| crystal | method | remark | thermochemical threshold energy at 0 K [eV] |
|---|---|---|---|
| Cl⁻ formation from gaseous SnCl3(OH) by electron-induced ion-pair dissociation, leaving SnCl2(OH)⁺ | r2SCAN-D4//ωB97X-D3(BJ) | not checked against measurements | 8.52 |